SrIrFeGe2 in I-4m2; HSE06 (remark: doubtful: the cells may be in different spin or electronic states, so their differences needn't come from the stated change); spin polarisation near the Fermi level: 7.48 %; largest spin moment on one atom: 2.823 μB
Ti3Cu in Fm-3m, on the lattice of Ti3Ir; r2SCAN; spin polarisation near the Fermi level: -16.25 %
VReS₃Se in No. 156, on the lattice of WReS3Se; r2SCAN; spin polarisation near the Fermi level: -5.32 %; largest spin moment on one atom: 0.822 μB
MgFeF₆ in No. 148; AM05; spin polarisation near the Fermi level: -100 %; largest spin moment on one atom: 1.699 μB